Task: estimate the CHGNet 0.3.0 (machine-learned potential) result for Sc2Co3Ga (R-3m) (at p = 10 GPa) (remark: without LO-TO splitting).
Answer: top zone-centre optical mode 312 cm^-1

Task: estimate the rVV10 result for ordered Sn0.25Ge0.75Te (P3m1).
Answer: cell volume per atom 33.4 A^3/atom

Q: What does DFT (PBEsol) give for MgTe (F-43m) (+1% uniaxial strain along [001])?
A: The E(ε) − E(0) is 0.202 meV atom⁻¹ and the uniaxial stress σ (positive in tension) is 0.204 GPa.

Q: What does MACE-MPA-0 (machine-learned potential) give for NbVFe (Imma)?
A: The formation energy per atom is -0.16 eV atom⁻¹.

Task: estimate the r2SCAN+rVV10 result for MoVTe4 (P-6m2) (uniaxially strained by -3% along [1-100]).
Answer: net magnetization 0.17 μB per atom

Task: estimate the DFT (PBEsol) result for lithium cyanamide (R-3m).
Answer: static dielectric constant κ 5.7

Task: estimate the PBEsol+SOC result for FeIr3 (P4/mmm) (+2.25% equibiaxial strain in (001)).
Answer: net magnetization 0.00 μB per atom

Q: What does SCAN0 give for Al4P3As (Amm2) (-1.5% biaxial strain in the (010) plane)?
A: The theoretical bandgap energy is 2.80 eV.

Q: What does r2SCAN meta-GGA give for SrNiAuZn2 (Cmcm)?
A: The average distance between Ni and its 5 nearest neighbours is 2.452 Å.

Task: estimate the r2SCAN meta-GGA result for B33 ZrAl.
Answer: frequency of the lowest Γ-point optical mode (negative values denote imaginary frequencies) 131.6 cm^-1

Task: estimate the DFT (PBEsol) result for ScZrRuPt (F-43m) (+1% equibiaxial strain in (001)).
Answer: theoretical bandgap energy 0.00 eV

Task: estimate the PET-OMat-S (machine-learned potential) result for Al3PAs2 (I-4m2).
Answer: Voigt–Reuss–Hill shear modulus 41.61 GPa, VRH-averaged elastic modulus E 104.7 GPa, C11 136.2 GPa, C12 27.59 GPa, C13 52.67 GPa and C33 109.6 GPa

Task: estimate the DFT (PBEsol) result for ordered BaS0.8Se0.2 (C2/m).
Answer: frequency of the lowest Γ-point optical mode (negative values denote imaginary frequencies) 59.54 cm^-1, one-third of the trace of the high-frequency dielectric tensor 5.099 and directionally averaged long-wavelength refractive index 2.258

Q: What does DFT-LDA give for Sc2Au3Zn (P-3m1)?
A: The cell volume per atom is 17.1 A^3/atom.

Q: What does DFT (PBEsol) give for Na2RuBr6 (Fm-3m)?
A: The frequency of the lowest Γ-point optical mode (negative values denote imaginary frequencies) is -57.10 cm^-1.

Q: What does HSE06 hybrid DFT give for ordered KCuSe0.25S0.75 (Imm2)?
A: The cell volume per atom is 22.7 A^3/atom.

Task: estimate the DFT-LDA result for CaTiPt2Ga (I-4m2).
Answer: cell volume per atom 18.3 A^3/atom

Task: estimate the MACE-MPA-0 (machine-learned potential) result for KCd2InSe4 (I-42m) (+3% (001) biaxial strain, out-of-plane dimension fixed).
Answer: E(ε) − E(0) 12.92 meV atom⁻¹ and ⟨σ_∥⟩ (tension positive) 1.970 GPa

Q: What does PET-OMat-S (machine-learned potential) give for CaMgC3 (Pmn2_1) (remark: doubtful: the cell and its end members may not have kept one structure)?
A: The mixing enthalpy with respect to Pnnm Mg2C3 and Pnnm Ca2C3 is 16.8 meV atom⁻¹.

Q: What does PET-OMat-S (machine-learned potential) give for Ba2Sr2Cu (P4/mmm)?
A: The Voigt–Reuss–Hill shear modulus is 8.14 GPa, the VRH-averaged elastic modulus E is 20.28 GPa, the C11 is 24.03 GPa, the C12 is 8.83 GPa, the C13 is 7.41 GPa and the C33 is 24.18 GPa.

Task: estimate the DFT (PBEsol) result for Pt5AgP (P4/mmm).
Answer: formation energy per atom -0.21 eV atom⁻¹

Task: estimate the GW (G₀W₀@PBEsol) result for TiSe2Br2 (C2/m) (constrained to the ZrSe2Br2 lattice).
Answer: theoretical bandgap energy 1.78 eV

Q: What does DFT (PBEsol) give for ordered CaMgAu2Al0.5Ga0.5 (C222) (-1.5% equibiaxial strain in (010))?
A: The theoretical bandgap energy is 0.00 eV.

Task: estimate the TASK result for ordered Mg0.5Cd0.25Zn0.25O (I-42m).
Answer: m_h* (harmonic average over directions) 1.065 m_0